DFT results

According to r2SCAN+rVV10, CdAsP in I212121 has a ρ of 5.17 g/cm3, a decomposition energy (negative if stable) of 24 meV atom⁻¹ and a cohesive energy of 2.78 eV per atom.
According to r2SCAN+rVV10, BeGeAsP in Cc has a magnetic moment of 0.00 Bohr magnetons per atom.
According to DFT (PBEsol), a (221) slab of Ag4SiO4 (silver orthosilicate) in P42/n has a γ_surf of 0.55 J/m2.
At the Eliashberg theory (on r2SCAN's linear response, with PBEsol's spin-orbit correction) level, Ba3BiO in Pm-3m shows a r2SCAN λ⟨ω²⟩ with spin-orbit correction where applied of 69 meV² and an α²F-weighted log-average phonon energy from r2SCAN, including any correction for SOC of 9.6 meV.
At the r2SCAN meta-GGA level, Zr3Pd4Si4 in Immm shows a B0 of 174 GPa.
According to r2SCAN+rVV10, Ba2NdAlO5 in P21 has a volume per atom of 16.5 Å3/atom.
At the HSE06 hybrid DFT level, CuMg2InSe4 in Pmn21 shows a calculated E_gap of 1.94 eV.
At the r2SCAN meta-GGA level, a (100) slab of BaCdGa3 in I-4m2 shows a γ_surf of 0.75 J/m2.
According to r2SCAN meta-GGA, V3Mo2Ru in Cmmm has a heat of formation of -0.26 eV per atom.
According to HSE06 hybrid DFT, Tl2Pt3SnS6 in P-3m1 has a calculated minimum vertical gap between the valence and conduction bands of 1.88 eV.
According to r2SCAN meta-GGA, NaAlSi2O6 jadeite has a magnetic moment of 0.00 Bohr magnetons per atom.
At the r2SCAN meta-GGA level, Cu3TaSe3S in R3m shows a calculated E_gap of 1.82 eV.
According to HSE06 hybrid DFT, InAlO3 in P63/mmc has a calculated E_gap of 4.06 eV.
At the strained cells' levels (r2SCAN, without spin-orbit coupling) level, Mg2HgZnSe4 in I-42m shows a deformation potential E_def of the valence band of 1.1 eV.
According to r2SCAN+rVV10, the (110) surface of AgInSeS in I212121 has a γ_surf of 0.51 J/m2.
At the r2SCAN meta-GGA level, C14 MgCo2 in P63/mmc shows a volume per atom of 13.2 Å3/atom.
At the r2SCAN meta-GGA level, Cu7Ag in P4/mmm shows a shear modulus μ of 47 GPa and a Young's modulus (Y) of 129 GPa.
At the r2SCAN meta-GGA level, ScZrN2 in R-3m (spin-orbit: if heavy) shows a r2SCAN resistivity of a square wire of width 8 nm at 300 K, including any spin-orbit correction of 26.1 micro-ohm cm.
At the r2SCAN meta-GGA level, CdAs2O6 in P-31m shows a shear modulus μ of 70 GPa and a Young's modulus (Y) of 181 GPa.
At the AMSET without the carriers' screening of phonons (r2SCAN's bands fitted to HSE06's, with spin-orbit coupling) level, CaBi2Se4 in R-3m shows a μh (AMSET, 600 K) of 32 cm²/(V s), a maximum p-type power factor at 600 K from AMSET of 1.9 μW/(cm K²), a p-type Seebeck coefficient S (10¹⁹ cm⁻³, 600 K, AMSET) of 207 μV K⁻¹, a ZT_max (p-type, T = 600 K, κph assumed) of 0.11, an AMSET hole mobility along the second-best axis at 600 K of 43 cm²/(V s) and a hole POP scattering rate at 600 K (undoped crystal) of 171.9 per ps.
At the r2SCAN meta-GGA level, Co3Ge2Si in P1 shows a magnetic moment of 0.00 Bohr magnetons per atom.
According to r2SCAN meta-GGA, MoSi in P213 has a calculated E_gap of 0.00 eV.
According to r2SCAN meta-GGA, Ho4HfIr5 in P4/mmm has a phonon-limited resistivity at 300 K along the most conductive direction (r2SCAN) of 6.63 micro-ohm cm.
At the r2SCAN, with independent particles level, Mn2FeAl3 in P4/mmm shows an extinction coefficient κ of the film at a wavelength of 248 nm of 2.17 and a Re(ñ) of the film at 248 nm of 2.33.